First-principles data

Li10GeP2S12 (P42mc) by hybrid DFT (HSE06) → average electron effective mass 0.46 m0
AgLiSO4 (I-4, tetragonal) by DFT (PBEsol) → average electron effective mass 0.61 m0
SnGe4S3Te2 (R3m, rhombohedral), (0001) biaxial strain, ε∥ = +2.4%, ε⊥ = 0 by DFT (PBEsol) → average electron effective mass 0.18 m0
MnCd4S4Se (I-4, tetragonal), FM by DFT (PBEsol) → average electron effective mass 0.07 m0